First-principles data

We ran r²SCAN+rVV10 on a surface C atom (bonded to 3 Si, and to C of the adsorbate; level with the adsorbate-free surface's top heavy atom) beside intact adsorbed aniline on bare (11-20) face of 4H-SiC (adsorbed at an areal density of 0.93/nm²) and found that its shortest C–Si bond length is 1.85 angstrom, its longest C–Si bond is 1.92 angstrom and its C–C_ads bond length is 1.58 angstrom. When a cobalt dopant on a tin site (CoSn) in rutile SnO2 (overall spin moment 3 μB when the defect charge is 0, 4 μB when it is -1, metastable arrangement when it is 0) is calculated with HSE06 (remark: a lower electronic state was found; such values missed their lab check), the relaxation energy in charge state 0, from the equilibrium geometry of charge state -1 is 0.77 eV, the Huang–Rhys factor for lattice relaxation after the charge-state change -1 → 0, evaluated in charge state 0 is 15, the effective phonon energy ħΩ in charge state 0, along the 0/-1 configuration coordinate is 42 meV, the relaxation energy in charge state -1, from the equilibrium geometry of charge state 0 is 0.97 eV, the Huang–Rhys factor for lattice relaxation after the charge-state change 0 → -1, evaluated in charge state -1 is 19 and the effective phonon energy ħΩ in charge state -1, along the 0/-1 configuration coordinate is 45 meV. We ran r²SCAN+rVV10 on a C atom (in a molecule with no bond to the surface; bonded to 3 H and Al; one of 2 alike) of intact adsorbed AlMe2(OiPr) on Ru(0001) slab with H adatoms in threefold fcc sites at full monolayer coverage (adsorbed at an areal density of 0.99/nm²) (remark: at best metastable, as a reacted form is lower) and found that its shortest C–H bond length is 1.09 angstrom, its longest C–H bond is 1.10 angstrom, its length of the C–Al bond is 1.95 angstrom and its z coordinate relative to the highest non-hydrogen atom of the slab without adsorbate is 3.8 angstrom. We ran r²SCAN on a Zn atom (bonded to 5 O; 3.30 Å from the defect) at an O vacancy (charge +2; the missing O was bonded to 2 Ga and 1 Zn; nearest metals Ga at 1.9 Å, Zn at 2.1 Å, Ga at 2.6 Å, Ga at 3.2 Å and Zn at 3.3 Å) in amorphous mixed oxide of indium, gallium and zinc in the atomic proportions 1:3:2 (remark: not checked against measurements; a learned potential made the glass; without the cell's charged background, about 0.2 eV higher per unit of positive charge; with the core hole its sign may differ) and found that its initial-state Zn 1s core-level binding energy shift relative to the Zn average in the defect-free film is -0.09 eV and its Zn 1s BE shift (initial state only, same atom, defective minus pristine) is -0.24 eV. When a surface O atom (bonded to H and 2 La, and to C of the adsorbate; donating an H bond to O; 0.1 Å above the adsorbate-free surface's top heavy atom) beside intact adsorbed HCOOH on hexagonal La2O3(0001) hydroxylated to 10.0 OH groups/nm² (adsorbed at an areal density of 0.83/nm²) is calculated with PBEsol ΔSCF on r²SCAN+rVV10 geometries (remark: its lab check passed, but had no case like this; one of several forms of this termination; the surface is metastable, as it has a lower form; at best metastable, as a reacted form is lower; a bond of the surface opens; a little less sure, as it converged slowly), the binding energy Eb of the oxygen 1s level with respect to the vacuum level of the surface without adsorbates (calibrated to one measured line) is 536.11 eV. When V_O near the SiO2/Al0.25Ga0.75N interface on the polar faces of Al0.25Ga0.75N (1.4 Å into the amorphous SiO2 from interface 1, the metal face, (0001), of Al0.25Ga0.75N against SiO2, total charge +1, reaction: H in the O vacancy → the vacancy + H on a nearby anion) is calculated with HSE06 (remark: one path at one site in one model; not checked against measurements), the activation barrier in the forward direction is 3.00 eV. When the reaction AlMe3 → AlMe2* + Me* (dissociative adsorption) on bare GaN(10-10) (0.99 nm² surface cell) is calculated with r²SCAN+rVV10, the ZPE correction to E_ads (before reaction) is 0.03 eV and the zero-point correction to the reaction energy from the separated reactants to the product is 0.07 eV. When a scandium dopant on a zirconium site neighboring a scandium dopant on a zirconium site (ScZr–ScZr) in monoclinic ZrO2 (charge -1, spin 1/2, about C1 symmetry, nucleus: O with 2 Zr at 2.02 to 2.13 Å and 1 Sc at 2.06 Å, 2.79 Å from the atom with the most spin) is calculated with DD-PBE0 on HSE06 geometries (remark: this charge is never the stable one), the isotropic ¹⁷O HFCC is -4.78 MHz, the anisotropic ¹⁷O hyperfine coupling constant b (A∥ = a + 2b) is -4.85 MHz, the ¹⁷O quadrupolar coupling constant CQ is 0.58 MHz and the atomic spin population (Voronoi partitioning) is 0.027 electrons. We ran r²SCAN+rVV10 on the ligand transfer F* + SiCl2(CH3)2 → Cl* + SiFCl(CH3)2, which hands Cl to the added Ga atom (originally bonded to 6 F) on GaF3(01-12) with one added GaF3 unit (surface unit cell of 2.01 nm²) (remark: not checked against measurements; the product has a lower form) and found that its energy change from the most tightly bound state found to the separated products is 1.36 eV. When a Hf atom (bonded to 6 O at 1.96 to 2.16 Å; 5.5 Å from the defect's centre; 1.4 Å into the amorphous HfO2 from the SiO2/HfO2 interface nearest the channel's lower face) at interstitial H (charge +1; 1.5 Å into the amorphous SiO2 from the Si/SiO2 interface at the channel's lower face) in a stack of HfO2/SiO2 on Si(110) is calculated with PBEsol ΔSCF on HSE06 geometries (remark: atoms' shifts narrowly missed their lab check; one small model of the interface; without the defect, a final state kept from drawing electrons into an empty level; a final state kept from drawing electrons into an empty level; the frozen core made Hf's shifts 21% too large in test molecules), the Hf 4f CLS vs. the same atom with the defect absent is 0.09 eV, the contribution of initial-state effects to the hafnium 4f XPS shift compared with the same atom without the defect is 0.10 eV and the Hf 4f chemical shift due to final-state effects, relative to the same atom in the defect-free system is -0.01 eV. When a shorted capacitor of polar (Pca21) Hf0.5Zr0.5O2 (111) between Pt(111) electrodes (6 cation planes thick, ordered alloy, fcc Pt strained to fit the film, abrupt single-domain model, polarization counted from cubic fluorite, with 1/2 N added for each outermost cation at its top interface, polarized away from the top interface) is calculated with PBEsol on r²SCAN+rVV10 geometries (remark: the same calculation in HSE06 missed its lab check; an electrode reconstructed), the EC − EF at the interface that the polarisation points away from is 2.51 eV, the electron Schottky barrier height with polarization pointing toward the interface is 2.11 eV, the hole barrier Φh at the interface with negative bound polarization charge is 1.47 eV and the hole Schottky barrier height with polarization pointing toward the interface is 1.87 eV. When a Zn atom (neighbours O at 1.93, 2.06, 2.08 and 2.10 Å; H at 1.68 Å; nearest metal Ga at 2.96 Å; 1.68 Å from the defect) at an O vacancy holding one H (charge -1; as H on metal; the missing O was bonded to 2 Ga and 1 Zn; nearest metals Ga at 1.5 Å, Ga at 1.5 Å, Zn at 2.1 Å, Zn at 3.5 Å and Zn at 3.6 Å) in amorphous mixed oxide of indium, gallium and zinc in the atomic proportions 1:4:1 is calculated with r²SCAN ΔSCF (remark: not checked against measurements; a learned potential made the glass; metals trap two of the electrons, and in HSE06 such forms are almost never as stable as charge +1; without the cell's charged background, about 0.2 eV higher per unit of positive charge), the zinc 2p core-level binding energy minus its mean value in the film without defects is -0.61 eV.